r2SCAN gives MgNi3In2 (P6/mmm) (remark: metallic, and in good metals electrons carry most of the heat) a Pugh ratio (K/G) of 2.24, a speed of longitudinal sound waves of 4.91 km/s, a transverse wave speed c<sub>T</sub> of 2.60 km/s, a Debye sound velocity v<sub>D</sub> of 2.90 km/s, a Debye temperature of 338 K and a minimum lattice thermal conductivity of 0.86 W m-1 K-1.
r2SCAN gives FNZr (R-3m) a Pugh ratio (K/G) of 2.53, a speed of longitudinal sound waves of 6.95 km/s, a transverse wave speed c<sub>T</sub> of 3.54 km/s, a Debye sound velocity v<sub>D</sub> of 3.96 km/s, a Debye temperature of 518 K and a minimum lattice thermal conductivity of 1.5 W m-1 K-1.